Simulation summary

With GGA-PBEsol, we obtain for the (11-20) surface of MnFe3Co3 (R3m) (4.9 Å film) (remark: doubtful) a net magnetization of 1.82 μB/atom.